DFT results

Compound	Space group	Functional	Result
ScHfB4	P6/mmm	DFT (r2SCAN)	mean Bader basin volume (Sc) 9.4 Å³; mean Bader basin volume (Hf) 11.4 Å³; mean Bader basin volume (B) 9.7 Å³
triclinic TeSe2	P1	r2SCAN+rVV10	energy above hull 21 meV/atom; cohesive energy 2.63 eV/atom; density 5.43 g/cm³; formation energy with spin-orbit coupling 0.008 eV/atom